Computed values

PBEsol predicts that the band of the Mo-H stretch of MoH bonded to two N and O (one mode per cell) at the reacting site after the step O-Mo(NMe2)3* → O-MoH(NMe2)2* + MeN=CH2 (earlier: Mo(NMe2)4 binds at O-H and loses NMe2 as HNMe2) on low-cristobalite SiO2(101) (single-silanol coverage: 4.9 nm⁻²) (simulation cell of 1.6 nm²) (remark: not checked against measurements; the product may have lower forms; rough, from few k-points) has a per-cell infrared absorption intensity summed over x and y in the surface plane of 510 km/mol.
r2SCAN+rVV10 predicts that the band of the rock of CH3 bonded to C (mixed with the rock of CH2 bonded to two C; rock of CH2 bonded to C and Si; one mode per cell) at the reacting site after the step Si-H* + Si(nPr)Cl3 → Si-Si(nPr)Cl2* + HCl on hydrogen-terminated silicon (100)-(2×1) with one hydrogen atom at each end of every dimer (simulation cell of 1.2 nm²) (remark: not checked against measurements; the product may have lower forms) has an out-of-plane IR intensity per cell of 0.6 km/mol.